Computed values

Ga1 O8 Ti2 V1 (100) in Pmma | r2SCAN+rVV10 | ionization energy (IE) calculated with a semilocal XC functional 7.63 eV | semilocal EA 5.86 eV